formula  case  method  remark  density of states at the Fermi level in cation plane 1 [per eV per cation]  density of states at the Fermi level in cation plane 2 [per eV per cation]  density of states at the Fermi level in cation plane 3 [per eV per cation]  density of states at the Fermi level in cation plane 4 [per eV per cation]  density of states at the Fermi level in cation plane 5 [per eV per cation]  density of states at the Fermi level in cation plane 6 [per eV per cation]
ferroelectric Pca2_1 Hf₀.₅Zr₀.₅O₂(001) film sandwiched between O-terminated IrO₂(100) electrodes under short-circuit conditions  10 cation planes thick, ordered alloy, rutile IrO2 strained to fit the film, abrupt single-domain model, polarization counted from cubic fluorite, planes counted from the interface that the polarization points away from  r2SCAN+rVV10  not checked against measurements; the film became distorted at an interface  0.055  0.0033  0.00044  2.7e-05  2.3e-06  1.2e-06